gaseous Al(iBu)Cl2, name: dichloro(isobutyl)aluminium
functional: PBE0-D3(BJ)//ωB97X-D3(BJ)
remark: not checked against measurements
adiabatic electron affinity: 0.92 eV
anion vertical detachment energy: 1.99 eV

clean W(110), reaction HfCp(NMe2)3 → C11H22HfN3* + H* (by C-H scission; HfCp(NMe2)3 = (cyclopentadienyl)tris(dimethylamido)hafnium) at a full inhibitor layer of butanoic acid (bound by nPrCOOH → C4H7O* + O* + ½ H2; 4.0 per nm²), 1.48 nm² slab cell, gas phase at 10 Pa
functional: transition-state theory on rev-vdW-DF2//r²SCAN+rVV10
remark: not checked against measurements; a product has no bond to the surface, and might desorb; assumes that the H is carried off; with estimated vibrations
log10 of the net rate per site in s⁻¹, ignoring competing reactions (150 °C): -7.8
log10 of the net rate per site in s⁻¹, ignoring competing reactions (250 °C): -7.7
log10 of the net rate per site in s⁻¹, ignoring competing reactions (350 °C): -7.6

aluminum (No. 225), Cu_Al-N_i pair, 108-atom host supercell
functional: RPBE on rescaled r²SCAN geometries
remark: not checked against measurements; takes r2SCAN's k-mesh correction, which is too large for this functional; may not be converged with the k-mesh
binding energy (of the most stable configuration found, positive if they attract): 0.034 eV

2×1-reconstructed Si0.5Ge0.5(100) surface, one H per dimer atom, etch step (*Ge)(*Si)SiF2 + HF(g) + H2O(g) → (*Si)SiF3 + *GeH + H2O(g) (HF breaking the Si-Ge back bond, with H2O as the proton's relay; once the site has reacted with 1 HF), initial coordination shell of one Si at the site: 2 F at 1.60 and 1.60 Å, 1 Si at 2.35 Å, 1 Ge at 2.38 Å, supercell area 1.22 nm²
functional: rev-vdW-DF2//r²SCAN+rVV10
remark: r2SCAN+rVV10 missed its lab check on barriers; a lower path may exist; one random arrangement of the alloy
activation barrier (from the adsorbed state): 1.09 eV
transition-state energy (relative to the separated reactants): 0.34 eV
reverse barrier (from the adsorbed products): 1.28 eV

a-Si3N4 with 4.3 NH2/nm² and 4.3 NH/nm², reaction N-H* + HfCp(NMe2)3 → N-Hf(C5H5)(NMe2)2* + HNMe2 (HfCp(NMe2)3 = (cyclopentadienyl)tris(dimethylamido)hafnium) at a full inhibitor layer of benzenethiol (bound by PhSH + NH2* → C6H5S* + NH3; 3.4 per nm²), 1.16 nm² slab cell, gas phase at 10 Pa
functional: transition-state theory on rev-vdW-DF2//r²SCAN+rVV10
remark: not checked against measurements; from a constrained structure, not a true saddle; its edge-sharing tetrahedra may be unusually reactive; one patch of a glass that a learned potential made; the final products' energy is unknown; the slab has a lower form; with estimated vibrations
log10 of the net rate per site in s⁻¹, ignoring competing reactions (150 °C): -83.3
log10 of the net rate per site in s⁻¹, ignoring competing reactions (250 °C): -68.2
log10 of the net rate per site in s⁻¹, ignoring competing reactions (350 °C): -58.0

Ce-for-Hf substitution at the (100)-plane 180° ferroelectric domain wall in o-phase (Pca2_1) Hf0.5Zr0.5O2, with the tetragonal pattern reversed and the polar layers in register, cations ordered in planes that alternate along c, charge 0, defect at (0, 0, 0) of the non-polar parent's cell, one defect per 51 Å² of wall
functional: PBEsol on r²SCAN+rVV10 geometries
remark: not checked against measurements; the wall slides freely from some places
binding energy to the wall (positive if they attract): 0.222 eV

bilayer of α-In2Se3-type Ga2S3 (fourfold side down) in AbBcA CbBaC stacking, bottom-up stacking notation, uppercase anions
functional: rev-vdW-DF2
remark: not checked against measurements
valence band maximum relative to the vacuum above: -6.958 eV
conduction band minimum relative to the vacuum above: -6.647 eV

Si4O5N2 glass, one H2O molecule, at one cell's bottleneck, in a ring of 9 Si, 2 N and 7 O atoms, centred 2.12 Å from the nearest atom of the undisturbed glass, closest contact O to Si 2.03 Å, at the transition state
functional: r²SCAN+rVV10
remark: a learned potential made the glass; for the intact gas, which may also react with the glass; a lower path may be missing; the top is approximate, as no saddle converged
harmonic wavenumber of the guest with the glass held still (7th highest mode): 340 cm-1
harmonic wavenumber of the guest with the glass held still (8th highest mode): 250 cm-1

gas-phase reaction Ir(EtCp)(CO)2 + NH3 → Ir(NH2)(CO)2 + EtCpH
functional: ωB97M(2)//PBE0-D3(BJ)
remark: not checked against measurements
reaction enthalpy at 298 K: 182.0 kJ/mol

wurtzite GaN with Mg on 16.7% of the cation sites and Nb on 8.33% of the cation sites, stress-free, one quasi-random Ga36Mg8Nb4N48 cell, uniform polarization reversal through the layered hexagonal structure
functional: r²SCAN+rVV10
remark: this method missed its lab check; real films switch at far lower fields
intrinsic coercive field from the path's steepest slope (forward): 31.8 MV/cm
intrinsic coercive field from the path's steepest slope (backward): 30.2 MV/cm

2L InSe in the parallel AbbA BccB structure, under -4% biaxial strain, stacking listed bottom to top, anions in uppercase
functional: rev-vdW-DF2
remark: not checked against measurements; sensitive to the choice of valence shells
interlayer spacing between the facing atomic planes: 3.080 Å

ruthenium (No. 194), silicon atoms randomly occupying ruthenium lattice sites, concentration of 12.0 per 100 host sites, no thermal vibrations, isotropic average
functional: r²SCAN + Kubo-Greenwood on PBEsol geometries
remark: not checked against measurements
residual resistivity: 74.1 μΩ cm
residual resistivity per defect concentration: 6.2 μΩ cm per % of sites